Calculated properties

| Formula | Theory | Remark | Result |
|---|---|---|---|
| cubic Cu3Au (111)/L12 ScRh3 (111) stack | r2SCAN+rVV10 | - | W_sep 3.66 J/m²; minimum atom–atom distance between film and substrate 2.58 Å; ΔΦ (film relative to the substrate) 0.46 eV |
| Pmc21 ScAlN2(010) [wurtzite (10-10)] on Pca21 ZrO2(100) | r2SCAN+rVV10 | - | W_sep 2.03 J/m²; minimum atom–atom distance between film and substrate 2.05 Å; interface dipole Δ -2.06 eV |
| tetragonal Ba2Nb5O9 (001)/tetragonal Ba4Sb2O (001) stack | r2SCAN+rVV10 | this method failed a lab check: work of separation | W_sep 0.91 J/m² |
| tetragonal SnO (001)/cubic CdS (100) stack | r2SCAN+rVV10 | - | W_sep 0.29 J/m²; minimum atom–atom distance between film and substrate 3.09 Å; interface dipole Δ -0.81 eV |
| hexagonal Pd2Si (11-21)/cubic SrMg (100) stack | r2SCAN+rVV10 | - | W_sep 2.26 J/m²; minimum atom–atom distance between film and substrate 2.56 Å; ΔΦ (film relative to the substrate) 1.69 eV |
| orthorhombic FeAl3Si2 (001)/orthorhombic Cu2SnTe3 (010) stack | r2SCAN+rVV10 | - | W_sep 1.41 J/m²; minimum atom–atom distance between film and substrate 2.36 Å; ΔΦ (film relative to the substrate) 0.17 eV |
| R-3 ZnTiO3(0001) on P-3m1 CaCd2As2(0001) | r2SCAN+rVV10 | - | W_sep 1.07 J/m²; minimum atom–atom distance between film and substrate 2.42 Å; interface dipole Δ 0.24 eV |
| cubic Fe (110)/monoclinic HfS3 (001) stack | r2SCAN+rVV10 | this method failed a lab check: work of separation | W_sep 2.01 J/m² |
| orthorhombic SrBi2Ta2O9 (100)/tetragonal ZnSiAs2 (100) stack | r2SCAN+rVV10 | - | W_sep 1.08 J/m²; minimum atom–atom distance between film and substrate 1.62 Å; interface dipole Δ 1.11 eV |
| δ-Ni2Si (001)/delafossite PtCoO2 (0001) stack | r2SCAN+rVV10 | - | W_sep 5.68 J/m²; minimum atom–atom distance between film and substrate 2.28 Å; ΔΦ (film relative to the substrate) -0.27 eV |
| Ta-terminated TaN (0001) (ε-TaN type) with an Ag (001) overlayer | r2SCAN+rVV10 | - | W_sep 3.51 J/m²; min(W_sep, 2γ_metal) 2.59 J/m²; wetting angle 0 °; interlayer distance at the interface 2.18 Å |
| cubic FeCo (110)/orthorhombic Pd3B (001) stack | r2SCAN+rVV10 | - | W_sep 4.01 J/m²; minimum atom–atom distance between film and substrate 2.05 Å; ΔΦ (film relative to the substrate) 0.19 eV |
| hexagonal Co (0001)/hexagonal CuS (0001) stack | r2SCAN+rVV10 | - | W_sep 3.13 J/m²; minimum atom–atom distance between film and substrate 2.11 Å; ΔΦ (film relative to the substrate) 1.34 eV |
| R3m BaTiO3(11-20) on Fm-3m RbF(100) | r2SCAN+rVV10 | - | W_sep 0.59 J/m²; minimum atom–atom distance between film and substrate 2.17 Å; interface dipole Δ 2.84 eV |
| trigonal Ge2Sb2Te5 (0001)/hexagonal ZnS (0001)A [4H polytype] stack | r2SCAN+rVV10 | - | W_sep 0.45 J/m²; minimum atom–atom distance between film and substrate 2.55 Å; interface dipole Δ 0.05 eV |
| Pm-3m LaSn3(111) on P-3m1 Ag2BaS2(0001) | r2SCAN+rVV10 | this method failed a lab check: work of separation | W_sep 0.98 J/m² |
| orthorhombic AgCuS (100)/rhombohedral TlErS2 (0001) stack | r2SCAN+rVV10 | - | W_sep 0.47 J/m²; minimum atom–atom distance between film and substrate 2.52 Å; interface dipole Δ 1.06 eV |
| Pm-3m LaMg(100) on P2/c InNbO4(110) | r2SCAN+rVV10 | this method failed a lab check: work of separation | W_sep 3.04 J/m² |
| hexagonal Nb3S4 (10-10)/tetragonal Cr5B3 (101) stack | r2SCAN+rVV10 | - | W_sep 2.64 J/m²; minimum atom–atom distance between film and substrate 2.00 Å; ΔΦ (film relative to the substrate) -1.31 eV |
| D03 LaMg3 (100)/rock-salt PaAs (100) stack | r2SCAN+rVV10 | - | W_sep 1.40 J/m²; minimum atom–atom distance between film and substrate 2.72 Å; ΔΦ (film relative to the substrate) -0.09 eV |
| tetragonal SnO2 (100)/cubic MgAl2O4 (110) stack | r2SCAN+rVV10 | - | W_sep 2.06 J/m²; minimum atom–atom distance between film and substrate 1.84 Å; interface dipole Δ 0.47 eV |
| tetragonal Ti5Si4 (001)/cubic PbSe (100) stack | r2SCAN+rVV10 | this method failed a lab check: work of separation | W_sep 1.70 J/m² |
| HfO2 (001) [Pbca]/orthorhombic ScAlN2 (010) [wurtzite (10-10)] stack | r2SCAN+rVV10 | - | W_sep 2.24 J/m²; minimum atom–atom distance between film and substrate 2.02 Å; interface dipole Δ 2.05 eV |
| monoclinic TaON (11-1)/cubic RbCl (100) stack | r2SCAN+rVV10 | - | W_sep 0.41 J/m²; minimum atom–atom distance between film and substrate 2.74 Å; interface dipole Δ 1.48 eV |
| Pm-3m LiTl(111) on Pnma IrSi(101) | r2SCAN+rVV10 | - | W_sep 1.97 J/m²; minimum atom–atom distance between film and substrate 2.46 Å; ΔΦ (film relative to the substrate) -2.04 eV |
| L12 VIr3 (111)/CaCu5-type ThIr5 (0001) stack | r2SCAN+rVV10 | - | W_sep 5.63 J/m²; minimum atom–atom distance between film and substrate 2.65 Å; ΔΦ (film relative to the substrate) 0.07 eV |
| trigonal La2O2S (0001)/trigonal Ge2Sb2Te5 (0001) stack | r2SCAN+rVV10 | - | W_sep 0.43 J/m²; minimum atom–atom distance between film and substrate 3.53 Å; interface dipole Δ -0.17 eV |
| scheelite-structured HfGeO4 (001) with a Pb (111) overlayer | r2SCAN+rVV10 | this method failed a lab check: a work of adhesion's change between two substrates | W_sep 0.39 J/m²; min(W_sep, 2γ_metal) 0.39 J/m²; wetting angle 99 ° |
| orthorhombic SrZrO3 (010)/cubic MgRh2O4 (100) stack | r2SCAN+rVV10 | - | W_sep 2.24 J/m²; minimum atom–atom distance between film and substrate 2.01 Å; interface dipole Δ -0.94 eV |
| hexagonal SrTa4O11 (10-12)/orthorhombic CaCl2 (010) stack | r2SCAN+rVV10 | - | W_sep 1.03 J/m²; minimum atom–atom distance between film and substrate 2.26 Å; interface dipole Δ -1.30 eV |
| tetragonal NbAs (101)/hexagonal MgB2 (10-11) stack | r2SCAN+rVV10 | - | W_sep 2.14 J/m²; minimum atom–atom distance between film and substrate 2.03 Å; ΔΦ (film relative to the substrate) 0.92 eV |
| cubic CdS (110)/PbFCl-type LaSF (001) stack | r2SCAN+rVV10 | - | W_sep 0.75 J/m²; minimum atom–atom distance between film and substrate 2.61 Å; interface dipole Δ 0.30 eV |